1. CoNiGe (space group P3m1): PET-OMat-S (machine-learned potential) formation energy -0.19 eV/atom
2. L10 AuCu (space group P4/mmm), at 3 GPa: DFT-PBE (remark: doubtful) mean Fermi velocity 10.97 10⁵ m/s
3. orthorhombic tridymite (O$_{2}$Si) (space group C222$_{1}$), biaxially strained by +2% in the (001) plane, cell otherwise fixed: non-SCC DFTB (tight binding) energy relative to the unstrained cell 2.663 meV/atom, mean in-plane stress, positive in tension 1.555 GPa
4. NaBaCeAsO6 (space group F-43m), -4.5% biaxial strain in the (001) plane: DFT-PBEsol computed smallest direct gap 2.099 eV
5. Pb2SnSSe2 (space group Immm): DFT-PBEsol lattice constant a 4.222 Å, lattice constant b 6.001 Å, lattice constant c 12.70 Å, density 7.461 g/cm³, mean distance to the nearest neighbour 2.953 Å
6. wurtzite Si$_{0.5}$Ge$_{0.5}$: DFT-PBEsol (remark: doubtful) electron effective mass 0.27 m_e
7. S$_{2}$Se$_{5}$TeTi$_{3}$W (space group P3m1), sheared by +1.5% between the [1$\bar{1}$00] and [0001] axes: vdW-DF (remark: doubtful: it includes the strain energy of another functional's geometry) energy relative to the unstrained cell 0.156 meV/atom
8. Co$_{3}$RuSi$_{8}$ (space group R$\bar{3}$m), under 8 GPa: DFT (r2SCAN) volume 12.6 Å³/atom
9. ordered Pt$_{2}$Ge$_{1.5}$Si$_{1.5}$ (space group P$\bar{6}$m2), +1% [11$\bar{2}$0] uniaxial strain: DFT (r2SCAN) volume 16.9 Å³/atom
10. Bi$_{7}$Pt$_{4}$Sb (space group R3): DFT (LDA) density of states within about 0.4 eV of the Fermi level 0.342 states/eV per atom
11. MoN$_{4}$TiV$_{2}$ (space group P$\bar{3}$m1), P$\bar{3}$m1 ordered phase, 18% dissimilar pairs: DFT-PBEsol volume 9.0 Å³/atom
12. InAl5As6 (space group P3m1): DFT-PBEsol (remark: without LO-TO splitting) highest zone-center phonon 379 cm-1